First-principles data

Ti$_2$TaNbRu$_4$ (P4/mmm), uniaxial strain ∥ [110]: +2%, transverse dimensions constant
functional: r²SCAN+rVV10
calculated band gap: 0.00 eV

33R-SiC (R3m), uniaxial strain ε = +3% along [11$\bar{2}$0]
functional: r²SCAN
calculated band gap: 2.02 eV
observed: unstrained SiC (33R, R3m): band gap = 3.0 eV

MnCoPtNi (Pmmm), biaxial ε$_∥$ = +1.5%, (001) plane
functional: PBEsol
remark: doubtful
net moment: 1.32 μB/atom

Pt$_4$S$_3$Se$_5$ (P3m1), +1.5% [0001]/[1$\bar{1}$00] shear strain
functional: MS2
density of states within about 0.4 eV of the Fermi level: 0.158 states/eV per atom

In3GaH12 (R-3m)
functional: LDA
bulk modulus: 29 GPa

GaAlAsSb (P3m1), keeping the GaAlPSb lattice
functional: HSE06@PBE
calculated smallest direct gap: 1.146 eV

Y$_6$FeCo$_2$Ni$_{15}$ (R3m)
functional: PBE
volume: 14.4 Å³/atom

cubic SbRb$_3$
functional: PBE
calculated band gap: 0.41 eV
observed: band gap = 1.0 eV (cubic, Li3Bi type, p-type)

ZrTiPb2 (Pmma)
functional: PBE
density of states within about 0.2 eV of the Fermi level: 0.508 states/eV per atom

MgV$_3$Sn (R$\bar{3}$m)
functional: PBE
lattice constant a: 5.432 Å
lattice constant c: 20.68 Å

wurtzite CdS (P63mc)
functional: HSE03
calculated band gap: 1.95 eV
observed: band gap = 2.4 eV (greenockite)

CrVBi$_2$ (P$\bar{3}$m1)
functional: PBEsol
density: 9.949 g/cm³
mean distance to the nearest neighbour: 2.788 Å
lattice constant a: 4.057 Å
lattice constant c: 6.099 Å
mean distance from the Bi site to its 6 nearest neighbours: 2.795 Å